First-principles data

SiOCH model surface of methylated a-SiO₂ (2.8 Si-CH₃/nm², 1.4 OH/nm²), reaction O-H* + SiPh(OMe)3 → O-SiPh(OMe)2* + MeOH (SiPh(OMe)3 = trimethoxy(phenyl)silane), lateral cell area 1.45 nm², under 10 Pa of gas | transition-state theory on rev-vdW-DF2//r2SCAN+rVV10 (remark: this method missed its lab check on sticking probabilities; one patch of a glass that a learned potential made; the slab may have a lower form) | Arrhenius activation energy for reaction from the adsorbed state (250 °C) 1.22 eV | log k (base 10, k in s⁻¹) for the surface reaction from the adsorbed state at 250 °C -0.4 | log10 k_r (reverse reaction, k_r in s⁻¹) at 250 °C -0.4 | log10 of the reactive sticking coefficient at 250 °C -11.0